First-principles data

Crystal  System  Functional  Remark  Total reaction energy per atom removed [eV]
β-ZrF4(100)  reaction Zr* + 4 F* + 3 Hdmae(g) → Zr vacancy + ZrF(dmae)3(g) + 3 HF(g) (dmae = 2-dimethylaminoethoxide) at a top Zr atom (originally bonded to 6 F), 1.54 nm² cell  rev-vdW-DF2//r2SCAN+rVV10  r2SCAN+rVV10 missed its lab check on which materials etch  2.80
(01-12) surface of GaF3 with one extra GaF3 unit  reaction Ga* + 3 F* + 2 NH3(g) → GaF3(NH3)2(g) at the added Ga atom (originally bonded to 6 F), 2.01 nm² cell  r2SCAN+rVV10  not checked against measurements  0.25
beta-PbF2 (111)  reaction Pb* + 2 F* + 2 HNMe2(g) → Pb vacancy + Pb(NMe2)2(g) + 2 HF(g) at a top Pb atom (originally bonded to 7 F), 1.35 nm² cell  rev-vdW-DF2//r2SCAN+rVV10  r2SCAN+rVV10 missed its lab check on which materials etch; may include a rearrangement of the surface; the vacancy's form may be peculiar to r2SCAN+rVV10  4.96